Task: estimate the DFT (PBEsol) result for FeCo6Ni2 (space group Immm).
Answer: total magnetic moment per atom 1.49 μ_B/atom

Q: What does DFT (r2SCAN) give for a (001)-oriented SrMgGe3 surface (space group No. 63) (6.1 Å thick) (remark: doubtful)?
A: The density of states within about 0.2 eV of the Fermi energy is 0.363 states/eV per atom.